First-principles data

Within r2SCAN+rVV10, monoclinic PbGeAs4Te8 (Cm) is found to have an energy of mixing ΔE_mix (reference states: GeAs2Te4 and PbAs2Te4, both in space group R3m) of -0.062 meV atom⁻¹.